Calculated properties

## methylated amorphous SiO2 (a model of SiOCH), with 2.8 Si-CH3 and 1.4 OH per nm², butylsilane adsorbed, 1.45 nm² cell, gas at 10 Pa
transition-state theory on HSE06-D3(BJ)//r2SCAN+rVV10 results
remark: not checked against measurements; one patch of a glass that a learned potential made; the slab may have a lower form
lg θeq for molecular adsorption at 250 °C, with no reactions considered: -7.0